Computed values

Task: estimate the r2SCAN+rVV10 result for the (101) facet of Cu$_{2}$GaAlS$_{4}$ (I$\bar{4}$).
Answer: surface energy per unit area 0.7 J/m^2

Q: What does r²SCAN give for the (110) surface of Ca3Ga2Sn2SiO12 (I41/acd)?
A: The surface energy per unit area is 2.1 J/m^2.

Q: What does r²SCAN give for the (10$\bar{1}$0) facet of PdAs$_{2}$O$_{6}$ (P$\bar{3}$1m)?
A: The surface energy per unit area is 1.2 J/m^2.

Task: estimate the r2SCAN+rVV10 result for the (110) facet of RbSb$_{2}$Se$_{4}$ (P$\bar{1}$).
Answer: surface energy per unit area 0.3 J/m^2

Task: estimate the r²SCAN result for the (102) facet of TiV$_{2}$Mo$_{3}$B$_{4}$ (Amm2).
Answer: surface energy per unit area 3.5 J/m^2

Task: estimate the r2SCAN+rVV10 result for the (201) facet of Rb$_{2}$Te$_{3}$ (Pnma).
Answer: surface energy per unit area 0.2 J/m^2

Q: What does r²SCAN give for the (112) surface of RuCu2Al7 (P4/mnc)?
A: The surface energy per unit area is 1.4 J/m^2.

Task: estimate the r2SCAN+rVV10 result for the (311) surface of PaN (Fm-3m).
Answer: surface energy per unit area 2.5 J/m^2